Relaxed structures from a DFT study of Ni at the Σ13 (31-40)[0001] symmetric tilt grain boundary in hcp Ru

They can include metastable forms and reference structures, such as a clean host or a free molecule. Learned potentials proposed many of the starting structures, and made any amorphous part.

A periodic cell (NiRu143), relaxed in r2SCAN with the first 24 atoms held:
144
Lattice="8.5247 0 0 4.2623 9.7498 0 0 0 23.9904" pbc="T T T"
Ru 3.197 2.252 0.565
Ru 7.459 2.252 0.565
Ru 5.328 8.077 0.669
Ru 9.591 8.077 0.669
Ru 7.459 9.561 0.87
Ru 11.722 9.561 0.87
Ru 5.328 5.434 0.982
Ru 9.591 5.434 0.982
Ru 3.197 6.902 1.822
Ru 7.459 6.902 1.822
Ru 5.328 2.799 1.96
Ru 9.591 2.799 1.96
Ru 5.328 7.674 22.031
Ru 9.591 7.674 22.031
Ru 3.197 2.027 22.169
Ru 7.459 2.027 22.169
Ru 1.066 0.559 23.008
Ru 5.328 0.559 23.008
Ru 3.197 4.686 23.12
Ru 7.459 4.686 23.12
Ru 5.328 3.202 23.321
Ru 9.591 3.202 23.321
Ru 3.197 7.127 23.426
Ru 7.459 7.127 23.426
Ru 3.197 4.31 2.224
Ru 7.459 4.31 2.224
Ru 1.066 0.185 2.487
Ru 5.328 0.185 2.488
Ru 3.197 1.63 3.043
Ru 7.461 1.63 3.043
Ru 5.328 7.276 3.242
Ru 9.591 7.275 3.243
Ru 7.46 8.784 3.585
Ru 11.722 8.784 3.585
Ru 5.329 4.672 3.753
Ru 9.591 4.672 3.753
Ru 3.196 6.137 4.328
Ru 7.462 6.137 4.328
Ru 1.066 2.034 4.54
Ru 5.328 2.034 4.536
Ru 3.195 3.539 4.875
Ru 7.463 3.538 4.875
Ru 5.329 9.173 5.085
Ru 9.592 9.172 5.086
Ru 3.196 0.904 5.632
Ru 7.461 0.904 5.631
Ru 5.329 6.533 5.828
Ru 9.591 6.531 5.833
Ru 7.459 8.041 6.186
Ru 11.724 8.041 6.186
Ru 5.329 3.924 6.383
Ru 9.592 3.92 6.405
Ru 3.197 5.401 6.933
Ru 7.46 5.401 6.933
Ru 5.329 1.293 7.144
Ru 1.067 1.289 7.157
Ru 3.194 2.796 7.479
Ru 7.464 2.796 7.479
Ru 5.329 8.445 7.687
Ru 9.591 8.44 7.686
Ru 3.201 0.158 8.256
Ru 7.457 0.158 8.256
Ru 5.329 5.787 8.436
Ru 9.591 5.77 8.448
Ru 3.195 7.297 8.769
Ru 7.464 7.297 8.768
Ru 5.329 3.208 8.957
Ru 9.591 3.187 9.018
Ru 3.187 4.638 9.552
Ru 7.472 4.639 9.553
Ru 1.067 0.497 9.777
Ru 5.33 0.525 9.782
Ru 3.209 2.033 10.056
Ru 7.451 2.033 10.056
Ru 5.33 7.677 10.172
Ru 9.592 7.674 10.177
Ru 7.466 9.152 11.042
Ru 11.717 9.152 11.041
Ru 9.592 4.957 11.245
Ru 5.33 5.064 11.182
Ru 3.176 6.519 11.337
Ru 7.481 6.519 11.336
Ni 1.068 2.405 11.373
Ru 5.33 2.614 11.414
Ru 3.204 1.705 12.633
Ru 7.455 1.706 12.634
Ru 5.329 7.518 12.55
Ru 9.592 7.529 12.554
Ru 1.067 0.235 12.835
Ru 5.33 0.234 12.865
Ru 3.216 4.363 12.993
Ru 7.443 4.365 12.993
Ru 9.592 2.901 13.703
Ru 5.329 2.88 13.805
Ru 3.198 6.984 13.952
Ru 7.461 6.984 13.951
Ru 5.329 5.471 14.213
Ru 9.591 5.461 14.19
Ru 7.457 9.587 14.462
Ru 11.726 9.587 14.462
Ru 5.33 8.139 15.03
Ru 9.592 8.139 15.036
Ru 3.192 2.489 15.199
Ru 7.465 2.489 15.2
Ru 1.066 0.993 15.526
Ru 5.329 0.989 15.557
Ru 3.196 5.089 15.728
Ru 7.462 5.089 15.728
Ru 5.329 3.614 16.304
Ru 9.591 3.608 16.27
Ru 7.46 7.721 16.518
Ru 11.723 7.721 16.518
Ru 5.328 6.217 16.851
Ru 9.591 6.215 16.852
Ru 3.192 0.584 17.053
Ru 7.464 0.584 17.053
Ru 5.329 8.845 17.607
Ru 9.591 8.844 17.61
Ru 3.194 3.209 17.795
Ru 7.464 3.209 17.795
Ru 1.066 1.705 18.154
Ru 5.329 1.703 18.161
Ru 3.197 5.817 18.362
Ru 7.46 5.817 18.362
Ru 5.329 4.33 18.907
Ru 9.592 4.33 18.902
Ru 7.46 8.446 19.124
Ru 11.723 8.446 19.124
Ru 5.329 6.946 19.453
Ru 9.591 6.943 19.452
Ru 3.196 1.294 19.657
Ru 7.461 1.294 19.657
Ru 5.329 9.57 20.243
Ru 9.591 9.57 20.245
Ru 3.198 3.927 20.406
Ru 7.46 3.927 20.406
Ru 1.066 2.424 20.745
Ru 5.328 2.424 20.748
Ru 3.197 6.522 20.943
Ru 7.46 6.523 20.943
Ru 5.328 5.071 21.503
Ru 9.591 5.07 21.502
Ru 7.459 9.191 21.772
Ru 11.722 9.191 21.772

A periodic cell (NiRu143), relaxed in r2SCAN with the first 24 atoms held:
144
Lattice="8.5247 0 0 4.2623 9.7498 0 0 0 23.9904" pbc="T T T"
Ru 3.197 2.252 0.565
Ru 7.459 2.252 0.565
Ru 5.328 8.077 0.669
Ru 9.591 8.077 0.669
Ru 7.459 9.561 0.87
Ru 11.722 9.561 0.87
Ru 5.328 5.434 0.982
Ru 9.591 5.434 0.982
Ru 3.197 6.902 1.822
Ru 7.459 6.902 1.822
Ru 5.328 2.799 1.96
Ru 9.591 2.799 1.96
Ru 5.328 7.674 22.031
Ru 9.591 7.674 22.031
Ru 3.197 2.027 22.169
Ru 7.459 2.027 22.169
Ru 1.066 0.559 23.008
Ru 5.328 0.559 23.008
Ru 3.197 4.686 23.12
Ru 7.459 4.686 23.12
Ru 5.328 3.202 23.321
Ru 9.591 3.202 23.321
Ru 3.197 7.127 23.426
Ru 7.459 7.127 23.426
Ru 3.197 4.312 2.219
Ru 7.459 4.312 2.219
Ru 1.066 0.19 2.489
Ru 5.328 0.19 2.487
Ru 3.199 1.636 3.045
Ru 7.458 1.636 3.045
Ru 5.328 7.284 3.238
Ru 9.591 7.284 3.239
Ru 7.462 8.79 3.586
Ru 11.721 8.79 3.586
Ru 5.329 4.679 3.747
Ru 9.591 4.681 3.746
Ru 3.197 6.148 4.324
Ru 7.46 6.149 4.324
Ru 1.066 2.045 4.535
Ru 5.329 2.044 4.536
Ru 3.195 3.55 4.87
Ru 7.463 3.55 4.871
Ru 5.329 9.186 5.084
Ru 9.592 9.182 5.095
Ru 3.197 0.916 5.627
Ru 7.461 0.917 5.627
Ru 5.329 6.552 5.826
Ru 9.591 6.556 5.826
Ru 7.462 8.058 6.186
Ru 11.722 8.058 6.187
Ru 5.33 3.944 6.384
Ru 9.592 3.958 6.396
Ru 3.198 5.428 6.921
Ru 7.46 5.428 6.921
Ru 1.067 1.301 7.141
Ru 5.329 1.298 7.144
Ru 3.199 2.807 7.468
Ru 7.46 2.808 7.468
Ru 9.591 8.448 7.701
Ru 5.33 8.456 7.686
Ru 3.199 0.174 8.275
Ru 7.46 0.175 8.275
Ru 5.329 5.814 8.413
Ru 9.592 5.804 8.419
Ru 7.464 7.32 8.785
Ru 11.721 7.32 8.785
Ru 5.329 3.205 8.959
Ru 9.591 3.212 8.953
Ru 3.208 4.667 9.51
Ru 7.452 4.667 9.51
Ru 5.33 0.53 9.81
Ru 1.068 0.566 9.815
Ru 3.2 2.07 10.046
Ru 7.46 2.07 10.046
Ni 9.593 7.723 10.131
Ru 5.33 7.71 10.173
Ru 7.462 9.182 11.021
Ru 11.721 9.182 11.02
Ru 9.593 5.112 11.09
Ru 5.33 5.087 11.16
Ru 3.206 6.547 11.297
Ru 7.454 6.547 11.297
Ru 5.33 2.624 11.433
Ru 9.593 2.662 11.435
Ru 9.592 7.505 12.488
Ru 5.33 7.508 12.555
Ru 3.198 1.685 12.662
Ru 7.462 1.685 12.662
Ru 1.067 0.21 12.832
Ru 5.33 0.188 12.85
Ru 3.197 4.32 12.964
Ru 7.462 4.321 12.965
Ru 5.329 2.859 13.814
Ru 9.592 2.858 13.82
Ru 3.199 6.961 13.93
Ru 7.461 6.961 13.93
Ru 5.329 5.449 14.199
Ru 9.591 5.46 14.181
Ru 7.455 9.562 14.456
Ru 11.728 9.562 14.457
Ru 5.33 8.112 15.026
Ru 9.592 8.109 14.992
Ru 3.198 2.466 15.227
Ru 7.46 2.467 15.227
Ru 1.067 0.959 15.564
Ru 5.329 0.956 15.56
Ru 3.195 5.073 15.723
Ru 7.463 5.073 15.723
Ru 5.329 3.603 16.311
Ru 9.592 3.601 16.31
Ru 7.464 7.702 16.51
Ru 11.719 7.702 16.51
Ru 5.329 6.201 16.846
Ru 9.591 6.202 16.842
Ru 3.199 0.561 17.062
Ru 7.458 0.561 17.062
Ru 5.329 8.828 17.608
Ru 9.591 8.828 17.605
Ru 3.198 3.195 17.808
Ru 7.46 3.195 17.808
Ru 1.067 1.688 18.165
Ru 5.329 1.688 18.164
Ru 3.197 5.806 18.358
Ru 7.461 5.805 18.358
Ru 5.329 4.32 18.91
Ru 9.592 4.321 18.908
Ru 7.461 8.432 19.12
Ru 11.723 8.433 19.12
Ru 5.329 6.932 19.452
Ru 9.591 6.932 19.45
Ru 3.197 1.282 19.663
Ru 7.46 1.282 19.663
Ru 5.329 9.56 20.242
Ru 9.591 9.56 20.24
Ru 3.197 3.922 20.41
Ru 7.461 3.922 20.41
Ru 1.066 2.416 20.751
Ru 5.329 2.416 20.751
Ru 3.197 6.517 20.944
Ru 7.46 6.517 20.944
Ru 5.329 5.069 21.506
Ru 9.591 5.069 21.506
Ru 7.46 9.189 21.772
Ru 11.722 9.189 21.772

A periodic cell (NiRu143), relaxed in r2SCAN with the first 24 atoms held:
144
Lattice="8.5247 0 0 4.2623 9.7498 0 0 0 23.9904" pbc="T T T"
Ru 3.197 2.252 0.565
Ru 7.459 2.252 0.565
Ru 5.328 8.077 0.669
Ru 9.591 8.077 0.669
Ru 7.459 9.561 0.87
Ru 11.722 9.561 0.87
Ru 5.328 5.434 0.982
Ru 9.591 5.434 0.982
Ru 3.197 6.902 1.822
Ru 7.459 6.902 1.822
Ru 5.328 2.799 1.96
Ru 9.591 2.799 1.96
Ru 5.328 7.674 22.031
Ru 9.591 7.674 22.031
Ru 3.197 2.027 22.169
Ru 7.459 2.027 22.169
Ru 1.066 0.559 23.008
Ru 5.328 0.559 23.008
Ru 3.197 4.686 23.12
Ru 7.459 4.686 23.12
Ru 5.328 3.202 23.321
Ru 9.591 3.202 23.321
Ru 3.197 7.127 23.426
Ru 7.459 7.127 23.426
Ru 3.197 4.312 2.217
Ru 7.459 4.312 2.217
Ru 1.066 0.19 2.484
Ru 5.328 0.189 2.485
Ru 3.198 1.634 3.041
Ru 7.46 1.634 3.041
Ru 5.328 7.282 3.238
Ru 9.591 7.282 3.237
Ru 7.461 8.79 3.578
Ru 11.721 8.79 3.579
Ru 5.329 4.681 3.746
Ru 9.591 4.68 3.744
Ru 3.196 6.148 4.33
Ru 7.461 6.148 4.33
Ru 1.066 2.046 4.532
Ru 5.329 2.046 4.533
Ru 3.198 3.549 4.862
Ru 7.46 3.549 4.862
Ru 5.329 9.184 5.076
Ru 9.592 9.183 5.079
Ru 3.197 0.918 5.626
Ru 7.46 0.918 5.626
Ru 9.591 6.548 5.837
Ru 5.329 6.55 5.829
Ru 7.458 8.056 6.182
Ru 11.726 8.056 6.182
Ru 5.33 3.941 6.375
Ru 9.592 3.943 6.372
Ru 3.2 5.418 6.925
Ru 7.458 5.418 6.925
Ru 1.067 1.318 7.14
Ru 5.329 1.307 7.141
Ru 3.2 2.813 7.464
Ru 7.459 2.813 7.464
Ru 5.329 8.464 7.682
Ru 9.592 8.461 7.678
Ru 3.199 0.175 8.254
Ru 7.459 0.175 8.254
Ru 5.329 5.804 8.43
Ru 9.592 5.813 8.418
Ru 3.202 7.321 8.762
Ru 7.458 7.321 8.762
Ru 9.592 3.223 8.94
Ru 5.329 3.226 8.961
Ru 3.191 4.664 9.576
Ru 7.469 4.664 9.576
Ru 5.33 0.537 9.781
Ru 1.068 0.559 9.793
Ru 3.2 2.058 10.031
Ru 7.46 2.058 10.031
Ru 5.331 7.709 10.171
Ru 9.593 7.696 10.175
Ru 7.46 9.193 11.018
Ru 11.726 9.194 11.018
Ni 9.592 5.135 11.136
Ru 5.33 5.076 11.173
Ru 3.209 6.549 11.335
Ru 7.449 6.548 11.335
Ru 5.331 2.614 11.423
Ru 9.592 2.684 11.406
Ru 9.591 7.497 12.544
Ru 5.329 7.523 12.561
Ru 3.197 1.695 12.658
Ru 7.463 1.695 12.658
Ru 1.068 0.237 12.825
Ru 5.33 0.194 12.858
Ru 3.188 4.33 12.927
Ru 7.468 4.33 12.927
Ru 5.329 2.869 13.806
Ru 9.591 2.872 13.802
Ru 3.204 6.955 13.953
Ru 7.456 6.956 13.953
Ru 5.329 5.441 14.202
Ru 9.591 5.454 14.228
Ru 7.459 9.568 14.46
Ru 11.724 9.568 14.46
Ru 5.329 8.122 15.033
Ru 9.592 8.125 15.028
Ru 3.198 2.471 15.227
Ru 7.46 2.471 15.226
Ru 1.066 0.968 15.559
Ru 5.329 0.967 15.559
Ru 3.2 5.071 15.739
Ru 7.457 5.071 15.739
Ru 5.329 3.603 16.315
Ru 9.591 3.604 16.311
Ru 7.459 7.708 16.523
Ru 11.724 7.709 16.523
Ru 9.591 6.203 16.844
Ru 5.328 6.205 16.851
Ru 3.197 0.567 17.062
Ru 7.46 0.567 17.062
Ru 5.329 8.834 17.617
Ru 9.591 8.832 17.613
Ru 3.198 3.196 17.811
Ru 7.46 3.196 17.811
Ru 1.066 1.691 18.165
Ru 5.329 1.691 18.167
Ru 3.198 5.807 18.361
Ru 7.46 5.807 18.361
Ru 5.329 4.322 18.912
Ru 9.592 4.322 18.911
Ru 7.461 8.435 19.127
Ru 11.722 8.435 19.127
Ru 5.329 6.933 19.456
Ru 9.591 6.934 19.456
Ru 3.197 1.284 19.665
Ru 7.46 1.284 19.665
Ru 5.329 9.563 20.245
Ru 9.591 9.563 20.244
Ru 3.198 3.923 20.413
Ru 7.461 3.923 20.413
Ru 1.066 2.417 20.752
Ru 5.329 2.417 20.752
Ru 3.197 6.517 20.947
Ru 7.46 6.517 20.947
Ru 5.328 5.07 21.507
Ru 9.591 5.07 21.508
Ru 7.46 9.189 21.773
Ru 11.722 9.19 21.773

A periodic cell (NiRu143), relaxed in r2SCAN with the first 24 atoms held:
144
Lattice="8.5247 0 0 4.2623 9.7498 0 0 0 23.9904" pbc="T T T"
Ru 3.197 2.252 0.565
Ru 7.459 2.252 0.565
Ru 5.328 8.077 0.669
Ru 9.591 8.077 0.669
Ru 7.459 9.561 0.87
Ru 11.722 9.561 0.87
Ru 5.328 5.434 0.982
Ru 9.591 5.434 0.982
Ru 3.197 6.902 1.822
Ru 7.459 6.902 1.822
Ru 5.328 2.799 1.96
Ru 9.591 2.799 1.96
Ru 5.328 7.674 22.031
Ru 9.591 7.674 22.031
Ru 3.197 2.027 22.169
Ru 7.459 2.027 22.169
Ru 1.066 0.559 23.008
Ru 5.328 0.559 23.008
Ru 3.197 4.686 23.12
Ru 7.459 4.686 23.12
Ru 5.328 3.202 23.321
Ru 9.591 3.202 23.321
Ru 3.197 7.127 23.426
Ru 7.459 7.127 23.426
Ru 3.197 4.314 2.217
Ru 7.459 4.314 2.215
Ru 1.066 0.19 2.483
Ru 5.328 0.19 2.483
Ru 3.198 1.632 3.042
Ru 7.46 1.634 3.041
Ru 5.327 7.283 3.239
Ru 9.591 7.283 3.238
Ru 7.46 8.793 3.576
Ru 11.722 8.793 3.578
Ru 5.331 4.68 3.746
Ru 9.589 4.68 3.746
Ru 3.197 6.146 4.335
Ru 7.46 6.15 4.324
Ru 1.065 2.048 4.533
Ru 5.33 2.048 4.533
Ru 3.198 3.548 4.857
Ru 7.46 3.549 4.865
Ru 5.331 9.191 5.08
Ru 9.59 9.191 5.08
Ru 3.198 0.931 5.633
Ru 7.46 0.92 5.627
Ru 5.332 6.557 5.816
Ru 9.588 6.558 5.816
Ru 7.461 8.063 6.179
Ru 11.723 8.061 6.176
Ru 5.331 3.943 6.371
Ru 9.59 3.943 6.371
Ru 3.198 5.429 6.896
Ru 7.46 5.428 6.917
Ru 1.067 1.311 7.14
Ru 5.328 1.31 7.14
Ru 3.198 2.83 7.477
Ru 7.46 2.815 7.475
Ru 5.329 8.458 7.677
Ru 9.592 8.459 7.678
Ru 3.198 0.177 8.26
Ru 7.461 0.162 8.26
Ru 5.332 5.797 8.426
Ru 9.589 5.797 8.426
Ru 3.199 7.3 8.755
Ru 7.461 7.316 8.757
Ru 5.332 3.24 8.956
Ru 9.587 3.239 8.957
Ni 3.199 4.668 9.467
Ru 7.461 4.668 9.516
Ru 1.066 0.543 9.783
Ru 5.331 0.543 9.782
Ru 3.199 2.079 10.022
Ru 7.461 2.061 10.037
Ru 5.335 7.7 10.167
Ru 9.588 7.7 10.167
Ru 7.461 9.187 11.004
Ru 11.723 9.158 11.026
Ru 5.33 5.052 11.121
Ru 9.591 5.051 11.121
Ru 3.197 6.482 11.301
Ru 7.46 6.523 11.333
Ru 5.319 2.611 11.421
Ru 9.604 2.611 11.421
Ru 5.325 7.496 12.553
Ru 9.595 7.496 12.553
Ru 3.198 1.672 12.662
Ru 7.46 1.675 12.657
Ru 1.068 0.189 12.861
Ru 5.329 0.189 12.861
Ru 3.197 4.316 12.993
Ru 7.459 4.325 12.983
Ru 5.329 2.85 13.812
Ru 9.591 2.85 13.812
Ru 3.198 6.953 13.935
Ru 7.46 6.962 13.95
Ru 5.332 5.441 14.213
Ru 9.588 5.441 14.213
Ru 7.46 9.56 14.477
Ru 11.722 9.562 14.471
Ru 5.328 8.112 15.032
Ru 9.593 8.113 15.032
Ru 3.198 2.459 15.231
Ru 7.46 2.462 15.227
Ru 1.065 0.958 15.569
Ru 5.329 0.958 15.569
Ru 3.197 5.067 15.734
Ru 7.46 5.068 15.738
Ru 5.329 3.596 16.314
Ru 9.59 3.596 16.314
Ru 7.46 7.699 16.525
Ru 11.722 7.697 16.521
Ru 5.327 6.196 16.853
Ru 9.591 6.196 16.853
Ru 3.197 0.558 17.07
Ru 7.459 0.559 17.069
Ru 5.328 8.824 17.615
Ru 9.591 8.824 17.615
Ru 3.198 3.192 17.811
Ru 7.46 3.192 17.811
Ru 1.066 1.685 18.17
Ru 5.329 1.685 18.171
Ru 3.198 5.802 18.365
Ru 7.46 5.802 18.366
Ru 5.329 4.319 18.913
Ru 9.592 4.318 18.912
Ru 7.46 8.432 19.128
Ru 11.722 8.431 19.128
Ru 5.328 6.929 19.459
Ru 9.591 6.929 19.458
Ru 3.197 1.281 19.667
Ru 7.46 1.281 19.667
Ru 5.329 9.561 20.246
Ru 9.591 9.561 20.246
Ru 3.198 3.921 20.413
Ru 7.46 3.921 20.413
Ru 1.066 2.416 20.753
Ru 5.329 2.416 20.753
Ru 3.197 6.515 20.949
Ru 7.459 6.514 20.949
Ru 5.328 5.068 21.508
Ru 9.59 5.068 21.509
Ru 7.46 9.189 21.774
Ru 11.722 9.189 21.774

A periodic cell (NiRu143), relaxed in r2SCAN with the first 24 atoms held:
144
Lattice="8.5247 0 0 4.2623 9.7498 0 0 0 23.9904" pbc="T T T"
Ru 3.197 2.252 0.565
Ru 7.459 2.252 0.565
Ru 5.328 8.077 0.669
Ru 9.591 8.077 0.669
Ru 7.459 9.561 0.87
Ru 11.722 9.561 0.87
Ru 5.328 5.434 0.982
Ru 9.591 5.434 0.982
Ru 3.197 6.902 1.822
Ru 7.459 6.902 1.822
Ru 5.328 2.799 1.96
Ru 9.591 2.799 1.96
Ru 5.328 7.674 22.031
Ru 9.591 7.674 22.031
Ru 3.197 2.027 22.169
Ru 7.459 2.027 22.169
Ru 1.066 0.559 23.008
Ru 5.328 0.559 23.008
Ru 3.197 4.686 23.12
Ru 7.459 4.686 23.12
Ru 5.328 3.202 23.321
Ru 9.591 3.202 23.321
Ru 3.197 7.127 23.426
Ru 7.459 7.127 23.426
Ru 3.195 4.313 2.223
Ru 7.461 4.313 2.223
Ru 1.066 0.19 2.484
Ru 5.329 0.188 2.484
Ru 3.197 1.634 3.041
Ru 7.461 1.635 3.041
Ru 5.328 7.283 3.236
Ru 9.591 7.281 3.235
Ru 7.458 8.791 3.583
Ru 11.724 8.791 3.583
Ru 5.329 4.681 3.749
Ru 9.591 4.676 3.764
Ru 3.2 6.149 4.323
Ru 7.458 6.149 4.323
Ru 1.066 2.048 4.532
Ru 5.329 2.045 4.532
Ru 3.198 3.549 4.866
Ru 7.46 3.549 4.866
Ru 5.329 9.198 5.092
Ru 9.592 9.188 5.083
Ru 3.198 0.921 5.62
Ru 7.46 0.921 5.621
Ru 5.328 6.55 5.822
Ru 9.591 6.545 5.822
Ru 7.461 8.055 6.179
Ru 11.723 8.056 6.18
Ru 5.33 3.938 6.379
Ru 9.592 3.936 6.387
Ru 3.2 5.422 6.923
Ru 7.459 5.423 6.923
Ru 1.067 1.306 7.139
Ru 5.329 1.311 7.129
Ru 3.199 2.814 7.48
Ru 7.459 2.814 7.48
Ru 9.592 8.446 7.681
Ru 5.33 8.457 7.677
Ru 7.453 0.179 8.25
Ru 3.205 0.178 8.251
Ru 5.33 5.825 8.428
Ru 9.592 5.806 8.422
Ru 7.464 7.327 8.765
Ru 11.721 7.327 8.765
Ru 5.329 3.23 8.949
Ni 9.592 3.226 8.92
Ru 3.191 4.657 9.504
Ru 7.47 4.657 9.504
Ru 1.067 0.571 9.768
Ru 5.33 0.562 9.784
Ru 3.2 2.081 10.013
Ru 7.46 2.081 10.013
Ru 5.331 7.737 10.173
Ru 9.593 7.709 10.173
Ru 7.464 9.188 11.016
Ru 11.721 9.188 11.017
Ru 5.33 5.051 11.102
Ru 9.593 5.077 11.15
Ru 3.204 6.54 11.323
Ru 7.453 6.54 11.323
Ru 5.33 2.62 11.426
Ru 9.592 2.672 11.376
Ru 3.191 1.681 12.647
Ru 7.468 1.681 12.647
Ru 5.329 7.497 12.558
Ru 9.591 7.498 12.557
Ru 1.068 0.195 12.847
Ru 5.33 0.199 12.853
Ru 3.208 4.323 12.98
Ru 7.449 4.323 12.979
Ru 5.329 2.843 13.812
Ru 9.592 2.84 13.791
Ru 3.199 6.95 13.95
Ru 7.46 6.95 13.95
Ru 5.329 5.436 14.215
Ru 9.591 5.433 14.202
Ru 7.46 9.559 14.464
Ru 11.723 9.559 14.464
Ru 5.329 8.111 15.031
Ru 9.592 8.112 15.031
Ru 3.195 2.459 15.221
Ru 7.463 2.459 15.22
Ru 1.066 0.956 15.559
Ru 5.329 0.954 15.565
Ru 3.196 5.064 15.734
Ru 7.462 5.064 15.734
Ru 5.329 3.595 16.31
Ru 9.591 3.593 16.305
Ru 7.461 7.697 16.521
Ru 11.722 7.697 16.521
Ru 5.328 6.194 16.852
Ru 9.591 6.194 16.852
Ru 3.196 0.558 17.065
Ru 7.46 0.558 17.065
Ru 5.329 8.825 17.612
Ru 9.591 8.825 17.613
Ru 3.197 3.19 17.807
Ru 7.461 3.19 17.807
Ru 1.066 1.685 18.165
Ru 5.329 1.684 18.166
Ru 3.198 5.801 18.365
Ru 7.46 5.801 18.365
Ru 5.329 4.316 18.91
Ru 9.592 4.317 18.909
Ru 7.46 8.431 19.126
Ru 11.723 8.431 19.126
Ru 5.329 6.929 19.457
Ru 9.591 6.929 19.456
Ru 3.197 1.28 19.665
Ru 7.46 1.28 19.664
Ru 5.329 9.56 20.244
Ru 9.591 9.56 20.244
Ru 3.198 3.92 20.412
Ru 7.46 3.92 20.412
Ru 1.066 2.414 20.752
Ru 5.328 2.414 20.752
Ru 3.197 6.514 20.948
Ru 7.46 6.514 20.948
Ru 5.329 5.068 21.506
Ru 9.591 5.067 21.506
Ru 7.46 9.189 21.773
Ru 11.722 9.189 21.773

A periodic cell (NiRu143), relaxed in r2SCAN with the first 24 atoms held:
144
Lattice="8.5247 0 0 4.2623 9.7498 0 0 0 23.9904" pbc="T T T"
Ru 3.197 2.252 0.565
Ru 7.459 2.252 0.565
Ru 5.328 8.077 0.669
Ru 9.591 8.077 0.669
Ru 7.459 9.561 0.87
Ru 11.722 9.561 0.87
Ru 5.328 5.434 0.982
Ru 9.591 5.434 0.982
Ru 3.197 6.902 1.822
Ru 7.459 6.902 1.822
Ru 5.328 2.799 1.96
Ru 9.591 2.799 1.96
Ru 5.328 7.674 22.031
Ru 9.591 7.674 22.031
Ru 3.197 2.027 22.169
Ru 7.459 2.027 22.169
Ru 1.066 0.559 23.008
Ru 5.328 0.559 23.008
Ru 3.197 4.686 23.12
Ru 7.459 4.686 23.12
Ru 5.328 3.202 23.321
Ru 9.591 3.202 23.321
Ru 3.197 7.127 23.426
Ru 7.459 7.127 23.426
Ru 3.197 4.312 2.219
Ru 7.459 4.312 2.218
Ru 1.064 0.188 2.486
Ru 5.33 0.188 2.485
Ru 3.197 1.635 3.04
Ru 7.46 1.633 3.043
Ru 5.33 7.285 3.237
Ru 9.59 7.285 3.237
Ru 7.46 8.793 3.579
Ru 11.722 8.787 3.596
Ru 5.329 4.684 3.746
Ru 9.591 4.684 3.746
Ru 3.198 6.154 4.325
Ru 7.46 6.152 4.324
Ru 1.067 2.054 4.532
Ru 5.328 2.053 4.532
Ru 3.198 3.566 4.878
Ru 7.46 3.555 4.865
Ru 5.33 9.19 5.08
Ru 9.591 9.19 5.079
Ru 3.197 0.923 5.623
Ru 7.46 0.916 5.623
Ru 5.329 6.555 5.822
Ru 9.59 6.555 5.821
Ru 7.461 8.066 6.18
Ru 11.723 8.061 6.189
Ru 5.332 3.939 6.378
Ru 9.588 3.939 6.378
Ru 3.198 5.426 6.923
Ru 7.46 5.425 6.92
Ru 1.064 1.31 7.133
Ru 5.332 1.31 7.133
Ru 3.198 2.811 7.465
Ru 7.46 2.798 7.47
Ru 5.332 8.455 7.684
Ru 9.589 8.455 7.683
Ru 3.198 0.19 8.242
Ru 7.46 0.173 8.268
Ru 5.328 5.838 8.419
Ru 9.592 5.838 8.42
Ni 11.724 7.326 8.731
Ru 7.461 7.333 8.758
Ru 5.329 3.235 8.955
Ru 9.591 3.235 8.955
Ru 3.199 4.691 9.511
Ru 7.461 4.685 9.5
Ru 1.074 0.566 9.782
Ru 5.323 0.567 9.782
Ru 3.199 2.087 10.032
Ru 7.461 2.075 10.041
Ru 5.31 7.719 10.146
Ru 9.615 7.72 10.146
Ru 7.462 9.174 10.999
Ru 11.724 9.19 11.008
Ru 5.341 5.068 11.126
Ru 9.582 5.068 11.126
Ru 3.198 6.558 11.294
Ru 7.46 6.555 11.31
Ru 5.328 2.625 11.431
Ru 9.595 2.626 11.43
Ru 5.321 7.502 12.541
Ru 9.599 7.502 12.541
Ru 3.199 1.672 12.659
Ru 7.461 1.662 12.656
Ru 1.072 0.187 12.864
Ru 5.326 0.187 12.864
Ru 3.197 4.316 12.967
Ru 7.46 4.313 12.972
Ru 5.33 2.842 13.816
Ru 9.591 2.842 13.816
Ru 3.198 6.948 13.938
Ru 7.461 6.955 13.938
Ru 5.329 5.437 14.195
Ru 9.591 5.437 14.195
Ru 7.46 9.556 14.473
Ru 11.723 9.553 14.475
Ru 5.329 8.105 15.026
Ru 9.592 8.105 15.026
Ru 3.198 2.458 15.229
Ru 7.46 2.457 15.227
Ru 1.066 0.951 15.57
Ru 5.329 0.951 15.57
Ru 3.198 5.065 15.727
Ru 7.46 5.066 15.726
Ru 5.329 3.595 16.311
Ru 9.591 3.595 16.311
Ru 7.46 7.694 16.519
Ru 11.722 7.694 16.518
Ru 5.329 6.192 16.85
Ru 9.591 6.192 16.85
Ru 3.197 0.556 17.068
Ru 7.46 0.556 17.068
Ru 5.329 8.822 17.612
Ru 9.591 8.822 17.612
Ru 3.198 3.19 17.809
Ru 7.46 3.191 17.809
Ru 1.066 1.684 18.168
Ru 5.329 1.683 18.168
Ru 3.198 5.799 18.363
Ru 7.46 5.799 18.363
Ru 5.33 4.316 18.911
Ru 9.591 4.316 18.911
Ru 7.46 8.43 19.125
Ru 11.723 8.43 19.126
Ru 5.329 6.927 19.455
Ru 9.591 6.927 19.455
Ru 3.197 1.279 19.666
Ru 7.46 1.28 19.666
Ru 5.329 9.559 20.244
Ru 9.591 9.559 20.244
Ru 3.198 3.92 20.412
Ru 7.46 3.92 20.412
Ru 1.066 2.414 20.753
Ru 5.328 2.414 20.752
Ru 3.197 6.514 20.947
Ru 7.46 6.514 20.947
Ru 5.328 5.068 21.507
Ru 9.591 5.067 21.507
Ru 7.46 9.189 21.774
Ru 11.722 9.189 21.773
